Calculated properties

Crystal; Symmetry; Theory; Mean atomic volume [A^3/atom]
SiGe2; C2221; DFT-r2SCAN; 20
monoclinic Mo1 O5 Zr1; Pm; DFT-r2SCAN; 14